r2SCAN meta-GGA run on Hf4ZnGeC2 (P-6m2), point defect Ti_Hf (site 2 of 2), substituted fraction x = 1/16 finished: a-axis lattice constant = 3.268 Å, cell parameter along the c axis = 13.76 Å, average of the 3 shortest interatomic distances from the doping site = 2.168 Å, relative change in mean atomic volume = -1.095 %
r2SCAN meta-GGA run on Cu2ZnGeTe4 (I-42m), Sc substituting for Ge, 1 in 4 finished: a-axis lattice constant = 6.036 Å, cell parameter along the c axis = 12.09 Å, average of the 4 shortest interatomic distances from the doping site = 2.771 Å, relative change in mean atomic volume = 1.176 %
r2SCAN meta-GGA run on LiHg2AlSe4 (I-4) finished: a-axis lattice constant = 5.908 Å, cell parameter along the c axis = 11.91 Å
r2SCAN meta-GGA run on Zr2InAl (P4/mmm), Si substituting for Al, 1 in 8 finished: a-axis lattice constant = 3.074 Å, cell parameter along the c axis = 8.657 Å, average of the 12 shortest interatomic distances from the doping site = 2.987 Å, relative change in mean atomic volume = -0.588 %
r2SCAN meta-GGA run on ScCu4In3O8 (P2/m) finished: a-axis lattice constant = 5.699 Å, b-axis lattice constant = 3.283 Å, cell parameter along the c axis = 11.50 Å
r2SCAN meta-GGA run on tetrataenite (NiFe), point defect Pd_Ni, substituted fraction x = 1/16 finished: a-axis lattice constant = 2.526 Å, cell parameter along the c axis = 3.551 Å, average of the 12 shortest interatomic distances from the doping site = 2.571 Å, relative change in mean atomic volume = 1.503 %
r2SCAN meta-GGA run on Pt3Ag2 (P1), Li substituting for Ag (site 3 of 4), 1 in 12 finished: a-axis lattice constant = 4.887 Å, b-axis lattice constant = 4.878 Å, cell parameter along the c axis = 7.435 Å, average of the 12 shortest interatomic distances from the doping site = 2.787 Å, relative change in mean atomic volume = -0.900 %
r2SCAN meta-GGA run on Sc3ZrO6 (P21/m), point defect Br_O (site 2 of 6), substituted fraction x = 1/24 finished: a-axis lattice constant = 8.764 Å, b-axis lattice constant = 3.193 Å, cell parameter along the c axis = 8.690 Å, average of the 4 shortest interatomic distances from the doping site = 2.554 Å, relative change in mean atomic volume = 4.853 %